Simulation summary

- wurtzite AlN [P63mc], Li on Al's site next to S on N's site, charge 0, spin 1/2, about Cs symmetry, nucleus: S with 1 Li at 2.17 Å and 3 Al at 2.19 to 2.26 Å, part of the defect, 3.12 Å from the atom with the most spin: hybrid DFT (HSE06) (remark: the isotropic part lacks core polarization) ³³S A-tensor eigenvalue with the smallest absolute value 7.24 MHz, intermediate-magnitude principal value of the ³³S hyperfine tensor 7.30 MHz, ³³S principal hyperfine coupling constant of largest magnitude 21.2 MHz